Calculated properties

Compound & Symmetry & Case & Functional & Remark & ΔEf [eV] \\
\hline
Bi₄Y₅Se & I4/m & neutral missing yttrium atom (next to 4 Bi and 2 Se), 30 atoms per supercell, pure elements as reference & r2SCAN+SOC & doubtful: it includes the strain energy of another functional's geometry & 2.21 \\
Ga2AlSb3 & P63mc & neutral Al vacancy, 36-atom cell, from the pure elements & PBEsol & doubtful & 1.99 \\
Cs3RbAg2Bi2 & Pm & neutral Ag vacancy, 32-atom cell, from the pure elements & PET-OMat-S (machine-learned potential) & - & 0.60 \\
AgPt₆W & P4/mmm & neutral missing platinum atom (next to 8 Pt and 4 W), 32 atoms per supercell, pure elements as reference & optB88-vdW & doubtful: it includes the strain energy of another functional's geometry & 0.95 \\
La₂MgGe₂ & P4/mbm & neutral missing germanium atom, 30 atoms per supercell, pure elements as reference & HSE06 & doubtful: it includes the strain energy of another functional's geometry & 2.46 \\
BaNa₂SiSe₄ & I-42m & neutral selenium antisite on the silicon site, 32 atoms per supercell, pure elements as reference & rev-vdW-DF2 & doubtful: it includes the strain energy of another functional's geometry & 2.80 \\
Sc2CuGa2 & P4/mbm & neutral Sc vacancy, 30-atom cell, from the pure elements & SevenNet-l3i5 (machine-learned potential) & - & 1.98 \\
Sc₆Mg₂C & Fm-3m & neutral missing magnesium atom, 36 atoms per supercell, pure elements as reference & PET-OMat-S (machine-learned potential) & - & 2.02 \\
Sc2Ir5B2Si & P4/mbm & neutral Sc-on-Ir antisite (4-fold site), 40-atom cell, from the pure elements & PBEsol & - & 1.59 \\
InScYN₃ & P2/m & neutral indium antisite on the yttrium site, 24 atoms per supercell, pure elements as reference & LDA & doubtful: it includes the strain energy of another functional's geometry & 4.34 \\
Sr2MgAu3Al4 & P-4m2 & neutral Sr interstitial, 30-atom cell, from the pure elements & BEEF-vdW & doubtful: it includes the strain energy of another functional's geometry & 3.43 \\
AlIn₂PSb₂ & Cm & neutral phosphorus antisite on the aluminum site (next to 2 P and 2 Sb), 36 atoms per supercell, pure elements as reference & r2SCAN & - & 2.12 \\
AlGa₇Te₄Se₄ & P3m1 & neutral missing gallium atom (site 3 of 7), 48 atoms per supercell, pure elements as reference & r2SCAN+D3(BJ) & - & 1.90 \\
Bi₂SrO₆ & P-31m & neutral missing bismuth atom, 27 atoms per supercell, pure elements as reference & PET-OMat-S (machine-learned potential) & - & 8.19 \\
Rh₄LaGe₂ & P4₂/mnm & neutral missing rhodium atom, 28 atoms per supercell, pure elements as reference & PET-MAD-S 1.6 (machine-learned potential) & - & 1.62 \\
In₉AgNi₅ & P31m & neutral missing indium atom (next to 1 Ag, 6 In and 5 Ni), 30 atoms per supercell, pure elements as reference & PET-OMat-S (machine-learned potential) & - & 1.28 \\